Calculated properties

According to DFT-PBEsol, MgZn2O3 (P3m1, trigonal) (+1.5% (10-10) biaxial strain) has an effective mass of electrons of 0.22 m₀.